DFT results

Crystal; Space group; System; Theory; Remark; Result
Ni2Se3; R-3; -1% biaxial strain in the (0001) plane; r²SCAN; -; strain normal to the (0001) plane 1.283 %
Cs2FeSe2; Ibam; -; HISS; -; net magnetic moment 0.80 μB/atom
InAl3P2As2; R3m; -; GGA-PBEsol; -; formation energy -0.41 eV/atom
cesium sodium scandium chloride double perovskite; Fm-3m; (001) biaxial strain, ε = -1%; HSE; doubtful; mean electron effective mass 2.50 m_e
HfIn2MgO6; R-3; -; r²SCAN; -; "density 7.095 g/cm³; mean distance to the nearest neighbour 2.088 Å; lattice constant a 5.420 Å; lattice constant c 14.59 Å; mean distance from the In site to its 3 nearest neighbours 2.087 Å"
Au2La3Sn4; C2/m; -; optB88-vdW; -; volume 28.5 Å³/atom
K6OSe2; P-3m1; -; DFT-LDA; -; "onset of strong absorption (10 per μm) 2.716 eV; reflectance at 589 nm 16.16 %; refractive index at 589 nm 2.322; extinction coefficient at 589 nm 0.207; refractive index at 193 nm 0.914; extinction coefficient at 193 nm 1.171"
CsKMgPb; Amm2; -; r²SCAN; -; volume 45.1 Å³/atom
Ca2Ni3CuSiGe; P3m1; -; r²SCAN; -; "lattice constant a 4.029 Å; lattice constant c 9.865 Å; density 5.035 g/cm³; mean distance to the nearest neighbour 2.474 Å"
CaO4Pb3; Cmmm; -; MACE-MPA-0 (machine-learned potential); -; formation energy -1.55 eV/atom
Ag4Ni5; I4/mmm; -; PBEsol+DMFT; -; "largest lasting moment of a d shell in the paramagnet 0.380 μB; largest instantaneous moment of a d shell 1.040 μB; mass enhancement of the quasiparticles 2.426"
Sn2Zn2SeTe3; P3m1; -; rev-vdW-DF2; -; volume 35.3 Å³/atom
CsO8ScSe2; P-3m1; fixed ScTlSe2O8 cell; r²SCAN; doubtful: two programs disagree under PBEsol; hole mass (harmonic mean over directions) 2.868 m_e
SmTeF; P4/nmm; -; GGA-PBEsol; -; formation energy -2.49 eV/atom
Al5Co4Ti; P4/mmm; -; HSE; -; calculated band gap 0.00 eV
NaSSeY; R3m; -; DFT-LDA; -; "onset of strong absorption (10 per μm) 2.771 eV; reflectance at 589 nm 24.02 %; refractive index at 589 nm 2.922; extinction coefficient at 589 nm 0.000; refractive index at 193 nm 2.046; extinction coefficient at 193 nm 2.073"